Calculations on a slab cut parallel to the (100) plane of CaPt2Ga2 (~8 Å thick, indexed on the ordered crystal's axes, outermost Ca replaced by Eu) with PBEsol yield a density of states within about 0.2 eV of the Fermi level of 0.696 states/eV per atom, a spin polarisation near the Fermi level of 32.29 % and a largest spin moment on one atom of 6.803 μB.
Calculations on Pt4Pd4Zn (#139) with LDA yield a density of states within about 0.2 eV of the Fermi level of 1.208 states/eV per atom.
With r2SCAN, we obtain for the (001) face of Co4Ni5 (#139) (film 5.2 angstroms in thickness) a density of states within about 0.2 eV of the Fermi level of 0.853 states/eV per atom, a spin polarisation near the Fermi level of -70.76 % and a largest spin moment on one atom of 2.114 μB.
Calculations on the (100) surface of La5IrGa2 (Pbam) (11.9 Å film) with r2SCAN yield a density of states within about 0.2 eV of the Fermi level of 0.961 states/eV per atom.
Calculations on GeSeTe (#12) with LDA yield a density of states within about 0.2 eV of the Fermi level of 0.459 states/eV per atom.
With PBEsol, we obtain for the (11-20) face of Sc2Au4ZnGa (#166) (film 4.6 angstroms in thickness) a density of states within about 0.2 eV of the Fermi level of 0.582 states/eV per atom.
With vdW-DF3-opt1, we obtain for Mo2Ru5 (#166) a density of states within about 0.2 eV of the Fermi level of 1.170 states/eV per atom.
With HSE06, we obtain for a (0001) film of NbRu3 (about 9 Å thick) a density of states within about 0.2 eV of the Fermi level of 0.729 states/eV per atom.
With r2SCAN, we obtain for the (110) face of RuCoCu2 (#123) (film 5.3 angstroms in thickness) (remark: doubtful: the cell isn't fully relaxed) a density of states within about 0.2 eV of the Fermi level of 0.729 states/eV per atom, a spin polarisation near the Fermi level of -48.27 % and a largest spin moment on one atom of 2.061 μB.
With r2SCAN, we obtain for the (10-10) face of Os2B3 (#194) (film 10.1 angstroms in thickness) a density of states within about 0.2 eV of the Fermi level of 0.252 states/eV per atom.
With r2SCAN+SOC, we obtain for the (010) face of NbWPd2Si2 (#11) (film 5.5 angstroms in thickness) a density of states within about 0.2 eV of the Fermi level of 0.697 states/eV per atom.
With HSE06, we obtain for a slab cut parallel to the (101) plane of Hf3Ru2Pd (~12 Å thick ({310} of the parent cubic lattice)) a density of states within about 0.2 eV of the Fermi level of 0.468 states/eV per atom.
Calculations on the (11-20) face of SrRuGe3 (#194) (film 9.2 angstroms in thickness) with r2SCAN+rVV10 yield a density of states within about 0.2 eV of the Fermi level of 0.486 states/eV per atom.
With HSE06, we obtain for the (010) face of η-AuSn4 (#68) (film 11.7 angstroms in thickness) (remark: doubtful) a density of states within about 0.2 eV of the Fermi level of 0.416 states/eV per atom.
Calculations on the (100) face of Hf4Rh3Zn (#139) (film 4.6 angstroms in thickness) with PBEsol yield a density of states within about 0.2 eV of the Fermi level of 0.886 states/eV per atom.
Calculations on the (10-10) face of Ti2GaC MAX phase (#194) (film 5.3 angstroms in thickness) with PBEsol yield a density of states within about 0.2 eV of the Fermi level of 0.924 states/eV per atom.
Calculations on Ga3AlP2Sb2 (R3m) with BEEF-vdW yield a density of states within about 0.2 eV of the Fermi level of 0.035 states/eV per atom.
With PBEsol, we obtain for the (100) face of NpFe2Si2 (#139) (film 7.8 angstroms in thickness) (remark: doubtful) a density of states within about 0.2 eV of the Fermi level of 1.878 states/eV per atom and a spin polarisation near the Fermi level of 77.79 %.
Calculations on the (11-20) surface of HfNbWC3 (P3m1) (9.5 Å film) with vdW-DF2 yield a density of states within about 0.2 eV of the Fermi level of 0.418 states/eV per atom.
Calculations on LaRuZn (#189) with MS-B86bl yield a density of states within about 0.2 eV of the Fermi level of 0.615 states/eV per atom.
Calculations on the (110) surface of VMo4Ir5 (P4/mmm) (7.7 Å film) with r2SCAN yield a density of states within about 0.2 eV of the Fermi level of 0.986 states/eV per atom.
With OFR2, we obtain for AgCuSn (#216) a density of states within about 0.2 eV of the Fermi level of 0.362 states/eV per atom and a mean Fermi velocity of 11.47 10⁵ m/s.
With r2SCAN, we obtain for a slab cut parallel to the (100) plane of CrRh8 (parent-cubic {110} orientation, thickness of about 8 Å, with replacement of the outermost rhodium by cobalt) a density of states within about 0.2 eV of the Fermi level of 1.134 states/eV per atom, a spin polarisation near the Fermi level of 2.87 % and a largest spin moment on one atom of 2.438 μB.
Calculations on the (100) surface of Zr3Nb2N5 (C2/m) (9.2 Å film) with HSE06 yield a density of states within about 0.2 eV of the Fermi level of 0.292 states/eV per atom.